Simulation summary

When a (10-11) slab of hexagonal palladium silicide (Pd2Si) (P-62m) (outer planes as cut: Pd/Pd/Pd/Pd at depths of 0.0/0.5/0.8/1.1 Å) is calculated with rev-vdW-DF2 (remark: not checked against measurements), the surface energy per unit area (at mid-range chemical potentials) is 2.15 J m-2, the surface energy per unit area (Si-poor limit) is 1.86 J m-2 and the surface energy per unit area (Si-rich limit) is 2.45 J m-2.